Simulation summary

formula	space group	theory	remark	result
Zn$_{2}$SnTe$_{2}$Se$_{2}$	P2	HISS+SOC	-	hole conductivity effective mass (directional harmonic mean) 0.254 mₑ; energy relative to the composition-weighted average of Zn$_{2}$SnSe$_{4}$ and Zn$_{2}$SnTe$_{4}$ in their P$\bar{4}$2m forms 17.75 meV per atom
CsInC2S6	R-3	mBJ	-	hole conductivity effective mass (directional harmonic mean) 1.855 mₑ
Na2InGaS4	I-42m	DFT (r2SCAN)	-	hole conductivity effective mass (directional harmonic mean) 1.409 mₑ
CsNaCdSe2	I-4m2	r²SCAN+D3(BJ)	-	hole conductivity effective mass (directional harmonic mean) 0.620 mₑ
BaTl$_{2}$S$_{2}$Se$_{2}$	Cccm	DFT (r2SCAN)	-	hole conductivity effective mass (directional harmonic mean) 0.710 mₑ
MgCd4ZnS6	P3m1	DFT-PBEsol	-	hole conductivity effective mass (directional harmonic mean) 0.410 mₑ; VRH shear modulus G 18.69 GPa; E$_{VRH}$ 50.96 GPa; C11 86.50 GPa; C12 50.76 GPa
LaTlOSe$_{2}$	Aem2	DFT-PBEsol	-	hole conductivity effective mass (directional harmonic mean) 0.489 mₑ
Ba$_{4}$SrTe$_{5}$	I4/mmm	BLYP	-	hole conductivity effective mass (directional harmonic mean) 0.405 mₑ
K$_{3}$LuBr$_{6}$	C2/m	rev-vdW-DF2	doubtful	hole conductivity effective mass (directional harmonic mean) 4.433 mₑ
ZnHfO$_{3}$	R3c	DFT-PBEsol	-	hole conductivity effective mass (directional harmonic mean) 2.508 mₑ; VRH shear modulus G 76.69 GPa; E$_{VRH}$ 201.5 GPa; C11 303.2 GPa; C12 147.4 GPa; C13 121.5 GPa
RaIn2H6	R3m	DFT (r2SCAN)	doubtful	hole conductivity effective mass (directional harmonic mean) 1.164 mₑ
Cs$_{4}$Sr$_{4}$P$_{2}$BiAs	I4mm	DFT-PBEsol	doubtful	hole conductivity effective mass (directional harmonic mean) 0.969 mₑ
RbSr$_{2}$O$_{6}$I	R$\bar{3}$	DFT-PBEsol	-	hole conductivity effective mass (directional harmonic mean) 2.651 mₑ; VRH shear modulus G 26.17 GPa; E$_{VRH}$ 67.79 GPa; C11 114.9 GPa; C12 48.61 GPa; C13 20.95 GPa
Cs$_{2}$AuBr	Fm$\bar{3}$m	DFT (r2SCAN)	-	hole conductivity effective mass (directional harmonic mean) 1.604 mₑ; VRH shear modulus G 8.96 GPa; E$_{VRH}$ 22.25 GPa; C11 27.17 GPa; C12 7.97 GPa
YRhTe	F$\bar{4}$3m	DFT-PBEsol	-	hole conductivity effective mass (directional harmonic mean) 0.150 mₑ; VRH shear modulus G 50.89 GPa; E$_{VRH}$ 132.4 GPa; C11 184.5 GPa; C12 74.39 GPa
Sn$_{2}$GeSi$_{5}$	Cmm2	SCAN+rVV10	-	hole conductivity effective mass (directional harmonic mean) 0.169 mₑ